At the r²SCAN level, lithium titanium silicate (Li₂TiSiO₅) [P1] shows a G-modulus of 75 GPa and a Young's modulus of 177 GPa. According to GGA-PBE, ErOsSi [Pnma] has a G-modulus of 58.2 GPa and a Young's modulus of 155 GPa. At the r²SCAN level, LuAgGa [P-62m] shows a G-modulus of 44 GPa and a Young's modulus of 115 GPa. According to GGA-PBE, Zr2ZnGa7 [Imm2] (no spin) has a G-modulus of 37 GPa and a Young's modulus of 96 GPa. According to GGA-PBE, IrTi₃ [Cccm] (nonmagnetic calculation) has a G-modulus of 21 GPa and a Young's modulus of 59 GPa. At the r²SCAN level, F₆Rb₂Re [P3̄m1] shows a G-modulus of 15 GPa and a Young's modulus of 39 GPa. According to r²SCAN, BaSrCe2O6 [Pmn21] has a G-modulus of 52 GPa and a Young's modulus of 136 GPa. According to r2SCAN+rVV10, thallium vanadium sulfide (Tl₃VS₄) [I4̄3m] has a G-modulus of 9 GPa and a Young's modulus of 24 GPa. According to r²SCAN, LaNiP₂Pd [I4̄m2] (nonmagnetic calculation) has a G-modulus of 59 GPa and a Young's modulus of 154 GPa. At the r²SCAN level, MnO(OH) [Pnma] shows a G-modulus of 57 GPa and a Young's modulus of 143 GPa. At the r²SCAN level, CaCoOsSi2 [I-4m2] shows a G-modulus of 78.8 GPa and a Young's modulus of 197 GPa. According to r²SCAN, Eu₂Ga₃Si [P6/mmm] has a G-modulus of 50 GPa and a Young's modulus of 116 GPa. At the GGA-PBE level, IrRe₃ [P6₃/mmc] shows a G-modulus of 205.4 GPa and a Young's modulus of 518 GPa. According to r²SCAN, Li₃S₄Ta [P4̄3m] has a G-modulus of 7 GPa and a Young's modulus of 18 GPa. At the r2SCAN+rVV10 level, tungstic oxide (WO₃) [P2₁/c] shows a G-modulus of 56 GPa and a Young's modulus of 124 GPa. According to r²SCAN, Gd2Cr2C3 [C2/m] has a G-modulus of 68 GPa and a Young's modulus of 177 GPa. According to r²SCAN, CaBe2Ge2-type CeIr₂Si₂ has a G-modulus of 81 GPa and a Young's modulus of 210 GPa. At the r²SCAN level, RbPtTe [P63/mmc] shows a G-modulus of 16 GPa and a Young's modulus of 43 GPa. In experiments on In2O3 (phase not stated), the Young's modulus is 160.03 GPa (film, 298 K, crystallised by plasma bombardment at -800 V bias, on glass, 30 nm indentation depth, nanoindentation). At the r2SCAN+rVV10 level, indium sesquioxide (In₂O₃) [Pbcn] shows a G-modulus of 76 GPa and a Young's modulus of 201 GPa. At the r²SCAN level, Cr₂Ge₂V [Pbcm] shows a G-modulus of 67 GPa and a Young's modulus of 158 GPa. According to r²SCAN, rubidium tetrabromoaurate (RbAuBr₄) [P2₁/c] has a G-modulus of 5 GPa and a Young's modulus of 12 GPa. At the r²SCAN level, AlNiSc [P6̄2m] (nonmagnetic calculation) shows a G-modulus of 40 GPa and a Young's modulus of 108 GPa. At the r²SCAN level, HfPd₂Zn [Fm3̄m] shows a G-modulus of 33 GPa and a Young's modulus of 93 GPa. At the GGA-PBE level, NbRh₃ [Pm3̄m] shows a G-modulus of 149 GPa and a Young's modulus of 374 GPa. At the r²SCAN level, InNaPt₆Zn₄ [I4/mmm] shows a G-modulus of 61.6 GPa and a Young's modulus of 164 GPa. According to r²SCAN, AlAuZr [P6₃/mmc] has a G-modulus of 67.1 GPa and a Young's modulus of 173 GPa. At the r²SCAN level, CsI₃LiRb [Cmcm] shows a G-modulus of 6 GPa and a Young's modulus of 16 GPa. At the r2SCAN+rVV10 level, Ag₂C₆Se₅Sr₄ [R32] shows a G-modulus of 31 GPa and a Young's modulus of 81 GPa. At the GGA-PBE level, B₄DyRu [Cmmm] shows a G-modulus of 183.6 GPa and a Young's modulus of 434 GPa. At the r2SCAN+rVV10 level, BaGa₂Se₄ [Cccm] shows a G-modulus of 18 GPa and a Young's modulus of 46 GPa. At the r²SCAN level, Ca₂P₂S₆ [P2₁/c] shows a G-modulus of 20 GPa and a Young's modulus of 51 GPa. At the r2SCAN+rVV10 level, AcAuSn [F-43m] shows a G-modulus of 20 GPa and a Young's modulus of 55 GPa.